DFT results

Within r2SCAN, LiCa₃Ni₂N₃ [No. 66] (remark: the magnetic order is undecided) is found to have a max. atomic moment of 0.72 μ_B, a magnetic polarization J of 0.17 T and an E(lowest non-FM order) − E(FM) of 0.6 meV per magnetic atom.
Mg₃MnScN₄ [No. 10] was studied in r2SCAN, where its max. atomic moment equals 2.91 μ_B, its magnetic polarization J equals 0.00 T, its magnitude of the spin polarization at the Fermi level equals 0.00 % and its E(lowest non-FM order) − E(FM) equals -170 meV per magnetic atom.
Within r2SCAN+U+rVV10, Mn2CrSbS6 [Cm] is found to have a max. atomic moment of 4.12 μ_B, a magnetic polarization J of 0.64 T, a magnitude of the spin polarization at the Fermi level of 78 % and an E(lowest non-FM order) − E(FM) of 27 meV per magnetic atom.
Within r2SCAN+U, Ba8Mn3Os4WO24 [Pm-3m] is found to have a max. atomic moment of 4.15 μ_B, a magnetic polarization J of 0.19 T, a magnitude of the spin polarization at the Fermi level of 6 % and an E(lowest non-FM order) − E(FM) of -63 meV per magnetic atom.
Within r2SCAN+rVV10, HfRuTaO₇ [No. 13] is found to have a max. atomic moment of 1.08 μ_B, a magnetic polarization J of 0.00 T and an E(lowest non-FM order) − E(FM) of -171 meV per magnetic atom.
Within r2SCAN, YRuVO6 [P-1] is found to have a max. atomic moment of 0.69 μ_B, a magnetic polarization J of 0.00 T and an E(lowest non-FM order) − E(FM) of -9 meV per magnetic atom.
Within r2SCAN+U, BaYNiO₄ [No. 19] is found to have a max. atomic moment of 1.81 μ_B, a magnetic polarization J of 0.00 T and an E(lowest non-FM order) − E(FM) of -99 meV per magnetic atom.
NiCo₂SnO₆ [No. 7] was studied in r2SCAN+U+rVV10, where its max. atomic moment equals 1.64 μ_B, its magnetic polarization J equals 0.25 T and its E(lowest non-FM order) − E(FM) equals 19 meV per magnetic atom.
Within r2SCAN+U, Mg4NiMn3O8 [C222] (remark: the magnetic order is undecided) is found to have a max. atomic moment of 4.20 μ_B, a magnetic polarization J of 0.00 T and an E(lowest non-FM order) − E(FM) of -60 meV per magnetic atom.
Sc₈MnRh₇ [No. 221] was studied in r2SCAN, where its max. atomic moment equals 3.91 μ_B, its magnetic polarization J equals 0.16 T, its magnitude of the spin polarization at the Fermi level equals 11 % and its E(lowest non-FM order) − E(FM) equals 34 meV per magnetic atom.
Within HSE06, Ba₂ReO₄ [No. 139] is found to have a max. atomic moment of 1.33 μ_B and a magnetic polarization J of 0.00 T.
Within r2SCAN, LiFe₃Ni₃SiP₃ [No. 187] is found to have a max. atomic moment of 2.26 μ_B, a magnetic polarization J of 0.00 T, a magnitude of the spin polarization at the Fermi level of 0.00 % and an E(lowest non-FM order) − E(FM) of -44 meV per magnetic atom.